DFT results

rSCAN gives GaHf4N2Zn (P-6m2, No. 187) (remark: doubtful: it includes the strain energy of another functional's geometry) a ΔE_f of -1.20 eV/atom.
GW (G0W0 from PBE) gives C7H9NO2S (P1) a calculated electronic band gap of 6.50 eV.